thermal ALD of CoSi2 on Si-terminated CoSi2(111) from Co(CO)3(NO), then Si3H8, doses: 10 Pa for 2 s then 100 Pa for 10 s, with 5 s purges / a mean-field microkinetic model on RPBE//rev-vdW-DF2 (worse than guessing on published processes) (remark: this model missed its lab check; the model has no sink for the precursor's carbon, so any that stays limits growth; saturation is unsure, as dense layers rebuild the surface; no growth of CoSi2; that may be false, as this functional puts deposition too far uphill) / net Co atom uptake per ALD cycle at 100 °C 0.00 atoms/nm² / net Si atom uptake per ALD cycle at 100 °C 0.00 atoms/nm² / net Co atom uptake per ALD cycle at 200 °C 0.00 atoms/nm² / net Si atom uptake per ALD cycle at 200 °C 0.00 atoms/nm² / net Co atom uptake per ALD cycle at 300 °C 0.00 atoms/nm² / net Si atom uptake per ALD cycle at 300 °C 0.00 atoms/nm²
CoSi-on-CoSi(100) thermal ALD (Co/Si-terminated starting surface, CoCl₂ pulse then SiH₂Cl₂ pulse), doses: 10 Pa for 2 s then 100 Pa for 10 s, with 5 s purges / a mean-field microkinetic model on optB88-vdW//rev-vdW-DF2 (worse than guessing on published processes) (remark: this model missed its lab check; growth from the precursor alone may be false; some by-products' volatility is assumed; self-limited growth, off the film's composition; the amount may depend on the film's assumed reach) / net Co atom uptake per ALD cycle at 300 °C 20 atoms/nm² / net Si atom uptake per ALD cycle at 300 °C 39 atoms/nm²